Calculated properties

r²SCAN+rVV10 run on C17H10BrNO3 [P-1] finished: average electron effective mass = 5.30 m_0
r2SCAN meta-GGA run on Co6AlSi [P4/mmm, No. 123] finished: mean atomic volume = 11 Å^3/atom